## Ca3YPt4 (I4/mmm)
PET-OMAD-S (machine-learned potential) results
volume per atom: 20 Å3/atom